Calculations on a surface W atom (bonded to 10 W, and to Cl of the adsorbate; level with the adsorbate-free surface's top heavy atom; one of 5 alike) beside the adsorbed product of the step MoO2Cl* → MoO2* + Cl* (earlier: MoO2Cl2 dissociates at its bond to Cl) on clean W(110) (coverage 0.88 per nm²) with PBEsol ΔSCF on r²SCAN+rVV10 geometries (remark: its lab check passed, but had no case like this; the product may have lower forms) yield an EB(W 4f7/2) (EF = 0, calibrated to one experimental line) of 31.17 eV and a W 4f7/2 core-level shift with respect to the substrate line of -0.22 eV.